Heusler TiCu2Al, biaxial ε∥ = -1%, (110) plane by PBEsol → N(E) within ~0.2 eV of EF 0.417 states/eV per atom, average band velocity magnitude at EF 5.025 10⁵ m/s, E_strain 2.519 meV atom⁻¹, mean biaxial stress (tension positive) -3.148 GPa